Calculated properties

At the HSE06 on r2SCAN geometries level, the O atom (of those within 4 Å) whose 1s level changes most at interstitial H (charge -1) in amorphous indium zinc oxide with an atomic In:Zn ratio of 1:5 (remark: such values missed their lab check; a learned potential made the glass; some sites aren't minima in HSE06; some sites include a lasting rearrangement of the glass; most sites probably have a lower form) shows a size of the quadrupole coupling C_Q of ¹⁷O (mean over the 7 sites where it's bonded to 4 Zn) of 2.69 MHz.
At the HSE06 on r2SCAN geometries level, a hydroxyl's O at interstitial H (charge +1) in amorphous indium zinc oxide with an atomic In:Zn ratio of 1:1 (remark: such values missed their lab check; a learned potential made the glass; some sites aren't minima in HSE06; some sites include a lasting rearrangement of the glass) shows a size of the quadrupole coupling C_Q of ¹⁷O (mean over the 6 sites where it's bonded to 1 In and 2 Zn) of 5.37 MHz and a size of the quadrupole coupling C_Q of ¹⁷O (mean over the 4 sites where it's bonded to 3 Zn) of 4.21 MHz.
At the HSE06 on r2SCAN geometries level, a hydroxyl's O at an O vacancy holding two H (charge +2) in amorphous indium zinc oxide with an atomic In:Zn ratio of 1:2 (remark: such values missed their lab check; a learned potential made the glass) shows a size of the quadrupole coupling C_Q of ¹⁷O (mean over 7 sites) of 5.47 MHz, a size of the quadrupole coupling C_Q of ¹⁷O (lowest of 7 sites) of 4.37 MHz, a size of the quadrupole coupling C_Q of ¹⁷O (highest of 7 sites) of 6.48 MHz and a scatter (1σ) of the size of the quadrupole coupling C_Q of ¹⁷O (over 7 sites) of 0.79 MHz.
According to HSE06 on r2SCAN geometries, the O atom (of those within 4 Å) whose 1s level changes most at an O vacancy holding one H (charge -1; with two electrons trapped on metals) in amorphous indium gallium oxide with an atomic In:Ga ratio of 1:2 (remark: such values missed their lab check; a learned potential made the glass; some sites may ionize in a larger cell; some sites aren't minima in HSE06; some sites include a lasting rearrangement of the glass; most sites are probably less stable than at charge +1) has a size of the quadrupole coupling C_Q of ¹⁷O (mean over the 3 sites where it's bonded to 2 In and 2 Ga) of 3.14 MHz and a size of the quadrupole coupling C_Q of ¹⁷O (mean over the 8 sites where it's bonded to 1 In and 2 Ga) of 5.10 MHz.
According to HSE06 on r2SCAN geometries, the O atom (of those within 4 Å) whose 1s level changes most at interstitial H (charge -1) in amorphous 2:3:1 indium-gallium-zinc oxide (remark: such values missed their lab check; a learned potential made the glass; some sites aren't minima in HSE06; some sites include a lasting rearrangement of the glass; most sites probably have a lower form) has a size of the quadrupole coupling C_Q of ¹⁷O (mean over 32 sites) of 4.59 MHz, a size of the quadrupole coupling C_Q of ¹⁷O (lowest of 32 sites) of 1.54 MHz, a size of the quadrupole coupling C_Q of ¹⁷O (highest of 32 sites) of 7.47 MHz, a scatter (1σ) of the size of the quadrupole coupling C_Q of ¹⁷O (over 32 sites) of 1.30 MHz, a size of the quadrupole coupling C_Q of ¹⁷O (mean over the 4 sites where it's bonded to 2 In and 1 Ga) of 4.40 MHz and a size of the quadrupole coupling C_Q of ¹⁷O (mean over the 3 sites where it's bonded to 3 In and 1 Ga) of 3.12 MHz.